Simulation summary

r²SCAN+rVV10 predicts that CsHf2Cl9 (#13) has a Bader volume averaged over Cs sites of 37.0 Å³, a Bader volume averaged over Hf sites of 11.6 Å³ and a Bader volume averaged over Cl sites of 31.0 Å³. r²SCAN gives MgZn5 (P6/mmm) a Bader volume averaged over Mg sites of 7.3 Å³ and a Bader volume averaged over Zn sites of 17.6 Å³.